DFT results

Q: What does B3LYP-D4/C-PCM give for the aqueous cleavage of the Si-O bond of SiF3-OSi(OH)3 (a cluster model of SiO2) by H3PO4 (3 further explicit waters, etchant at 1 mol/L, associative path) (remark: this method missed its lab check)?
A: The Gibbs free energy increase at 25 °C between the two points that define the ωB97M-V barrier is 33.6 kJ/mol.

Task: estimate the r2SCAN with HSE06 band edges + a polaron self-interaction correction result for Ba on Si's site in beta-Si3N4 (space group P63/m).
Answer: ZPL position for electron capture by a center of charge -1 3.15 eV, reorganisation energy λ for electron capture by a centre of charge -1 0.84 eV, avg. phonon energy (e⁻ capture at q = -1) 100 meV, lower limit of the Huang-Rhys parameter for electron capture at q = -1 8.5, classical barrier for nonradiative electron capture in the -1 charge state 1.58 eV and PL band width W(300 K) for electron capture by the -1 state 0.70 eV

Q: What does r2SCAN+rVV10//rev-vdW-DF2 give for Br-covered Mo(111) surface (atomic Br adlayer) (1.2 nm² cell) (remark: lies above a mixture of thinner and denser layers in rev-vdW-DF2)?
A: The average formation energy per adsorbate with respect to Br2 gas, 2.5 adsorbates/nm² is -3.21 eV.

Task: estimate the scalar-relativistic Hartree-Fock result for an isolated pair of neutral K and Pb atoms (lowest electronic state found, relative to the separate atoms) (remark: not checked against measurements; lacks spin-orbit coupling, which matters here).
Answer: two-body interaction energy at 1.6 Å separation 23.87 eV, two-body interaction energy at 1.8 Å separation 12.74 eV, two-body interaction energy at 2 Å separation 6.912 eV, two-body interaction energy at 2.2 Å separation 3.592 eV, two-body interaction energy at 2.4 Å separation 1.557 eV and two-body interaction energy at 2.6 Å separation 0.347 eV